DFT results

1. Ti4N (space group Pm-3m, No. 221), point defect Vac_{Ti}⁰ (12-fold site), 35-atom simulation cell: HSEsol average DOS within approximately ±0.4 eV of the Fermi level 0.652 states/eV per atom
2. CaBi2S4 (space group R-3m, No. 166), 2D slab, thickness 1 layer: SevenNet-0+D3(BJ) (machine-learned potential) cleavage energy 0.34 J/m²
3. Sc3HfC2Sb2 (space group P3m1, No. 156): HSE06 average DOS within approximately ±0.4 eV of the Fermi level 0.377 states/eV per atom
4. BaMnNiP2 (space group I-4m2, No. 119), point defect Cr_{Mn}, 1 out of 5: r2SCAN substitution energy -0.02 eV